DFT results

crystal  space group  case  method  remark  result
Zr3Sn  -  (001) film, about 10 Å thick, with Ge for the outermost Sn  PBEsol  -  mean distance to the nearest neighbour 2.928 Å; height between the outermost atoms 7.502 Å; distance from a replaced site to the nearest atom of the rest of the film 2.891 Å
FeSi-type PtAl (0 0 1)  -  d_slab = 9.7 Å  r2SCAN  -  mean distance to the nearest neighbour 2.538 Å; distance between the film's outermost nuclei 7.997 Å; shortest distance between two atoms 2.498 Å
Tl₂WBr₆ (1 0 1)  #87  d_slab = 5.9 Å  r2SCAN  -  mean distance to the nearest neighbour 2.691 Å; distance between the film's outermost nuclei 2.967 Å; shortest distance between two atoms 2.518 Å
TaNb₂Mn₃ (1 1 0)  #123  d_slab = 6.4 Å  r2SCAN  -  mean distance to the nearest neighbour 2.618 Å; distance between the film's outermost nuclei 4.730 Å; shortest distance between two atoms 2.589 Å
HfMo₂O₈  #164  two-dimensional structure, number of layers: 2  r2SCAN+rVV10  -  mean distance to the nearest neighbour 1.780 Å; height between the outermost atoms 12.77 Å; mean spacing of the layers 5.870 Å
CaNiSi₂ (112̄0)  #194  d_slab = 9.6 Å  r2SCAN  -  mean distance to the nearest neighbour 2.468 Å; distance between the film's outermost nuclei 7.927 Å; shortest distance between two atoms 2.247 Å
Mn₃Ga (101̄0)  #194  d_slab = 8.8 Å  PBEsol  not the ground state; doubtful  mean distance to the nearest neighbour 2.463 Å; distance between the film's outermost nuclei 7.527 Å; shortest distance between two atoms 2.406 Å
BaNiGa2  R-3m  (11-20) surface, 4.1 Å film  r2SCAN  -  mean distance to the nearest neighbour 2.649 Å; distance between the film's outermost nuclei 2.683 Å; shortest distance between two atoms 2.384 Å
La₂Cu₃Al (101̄0)  #194  d_slab = 14.4 Å  r2SCAN  -  mean distance to the nearest neighbour 2.698 Å; distance between the film's outermost nuclei 13.13 Å; shortest distance between two atoms 2.470 Å
Mg₄Rh₂PtAu (101̄0)  #166  d_slab = 3.8 Å  r2SCAN  -  mean distance to the nearest neighbour 2.565 Å; distance between the film's outermost nuclei 3.181 Å; shortest distance between two atoms 2.481 Å
CaCdPb (101̄0)  #189  d_slab = 6.7 Å  r2SCAN  -  mean distance to the nearest neighbour 3.067 Å; distance between the film's outermost nuclei 5.399 Å; shortest distance between two atoms 2.937 Å
V₆Au (101̄0)  #148  d_slab = 9.7 Å  r2SCAN  -  mean distance to the nearest neighbour 2.459 Å; distance between the film's outermost nuclei 8.752 Å; shortest distance between two atoms 2.350 Å
La₂ZnIn (1 1 0)  #123  d_slab = 13.3 Å  r2SCAN  -  mean distance to the nearest neighbour 3.251 Å; distance between the film's outermost nuclei 10.90 Å; shortest distance between two atoms 3.166 Å
CoPt  -  (001) film, about 7 Å thick, with Pd for the outermost Pt  PBEsol  -  mean distance to the nearest neighbour 2.501 Å; height between the outermost atoms 5.032 Å; distance from a replaced site to the nearest atom of the rest of the film 2.584 Å
NaLiZnSe2  C2/m  (110) surface, 11.4 Å film  HSE06  -  mean distance to the nearest neighbour 2.529 Å; distance between the film's outermost nuclei 10.89 Å; shortest distance between two atoms 2.292 Å
Fr₂PtI₆  -  (111)-oriented film, ~13 Å thick, indexed on the ordered crystal's axes, outermost Fr replaced by Rb  PBEsol  -  mean distance to the nearest neighbour 2.940 Å; height between the outermost atoms 9.653 Å; distance from a replaced site to the nearest atom of the rest of the film 3.724 Å
YNiZnSi₂ (1 0 0)  #119  d_slab = 5.9 Å  r2SCAN  -  mean distance to the nearest neighbour 2.472 Å; distance between the film's outermost nuclei 4.407 Å; shortest distance between two atoms 2.304 Å
CsCl-type CaPd  Pm-3m  (110) surface, 14.7 Å film  r2SCAN  -  mean distance to the nearest neighbour 2.949 Å; distance between the film's outermost nuclei 12.67 Å; shortest distance between two atoms 2.872 Å
Fe₃As (1 1 1)  #221  d_slab = 8.3 Å  PBEsol  -  mean distance to the nearest neighbour 2.486 Å; distance between the film's outermost nuclei 6.603 Å; shortest distance between two atoms 2.468 Å
SrCuSF (1 0 0)  #129  d_slab = 5.8 Å  HSE06  -  mean distance to the nearest neighbour 2.312 Å; distance between the film's outermost nuclei 4.325 Å; shortest distance between two atoms 2.219 Å
Mo₃S₅Te  #8  two-dimensional structure, 1-layer  HSE06+D3  -  mean distance to the nearest neighbour 2.413 Å; height between the outermost atoms 3.520 Å; lattice constant a 3.196 Å; lattice constant b 16.51 Å
Ta₃Ag₂ (1 1 0)  #139  d_slab = 7.1 Å  r2SCAN  -  mean distance to the nearest neighbour 2.760 Å; distance between the film's outermost nuclei 4.831 Å; shortest distance between two atoms 2.717 Å
Hf3NbN4  R-3m  (11-20) surface, 7.9 Å film  r2SCAN  -  mean distance to the nearest neighbour 2.136 Å; distance between the film's outermost nuclei 6.545 Å; shortest distance between two atoms 2.061 Å
Mn₂Fe₂Co (101̄1)  #166  d_slab = 4.2 Å  PBEsol  doubtful  mean distance to the nearest neighbour 2.284 Å; distance between the film's outermost nuclei 3.571 Å; shortest distance between two atoms 2.137 Å
cotunnite PbCl₂ (0 0 1)  -  d_slab = 10.0 Å  HSE06  -  mean distance to the nearest neighbour 2.781 Å; distance between the film's outermost nuclei 8.562 Å; shortest distance between two atoms 2.644 Å
Pt₂Pd₃Zn₂ (1 0 0)  #12  d_slab = 8.7 Å  r2SCAN  -  mean distance to the nearest neighbour 2.614 Å; distance between the film's outermost nuclei 7.880 Å; shortest distance between two atoms 2.596 Å
VWMo₂Si₈ (0 1 0)  #35  d_slab = 7.8 Å  r2SCAN  -  mean distance to the nearest neighbour 2.498 Å; distance between the film's outermost nuclei 6.352 Å; shortest distance between two atoms 2.448 Å
CsHgFCl₂ (0 1 0)  #11  d_slab = 4.5 Å  PBEsol  -  mean distance to the nearest neighbour 2.393 Å; distance between the film's outermost nuclei 3.444 Å; shortest distance between two atoms 2.262 Å
V₂Ir₃Zn (1 0 1)  #123  d_slab = 10.7 Å  r2SCAN  -  mean distance to the nearest neighbour 2.499 Å; distance between the film's outermost nuclei 9.710 Å; shortest distance between two atoms 2.358 Å
Mg2Cd3S2Se3  Cm  (010) surface, 6.3 Å film  HSE06  -  mean distance to the nearest neighbour 2.485 Å; distance between the film's outermost nuclei 4.686 Å; shortest distance between two atoms 2.369 Å
Sr₄GaBi (0 0 1)  #15  d_slab = 12.3 Å  r2SCAN  -  mean distance to the nearest neighbour 3.266 Å; distance between the film's outermost nuclei 10.79 Å; shortest distance between two atoms 3.178 Å
Ta5Rh4Pd  P4/mmm  (101) surface, 8.4 Å film  r2SCAN  -  mean distance to the nearest neighbour 2.676 Å; distance between the film's outermost nuclei 7.661 Å; shortest distance between two atoms 2.602 Å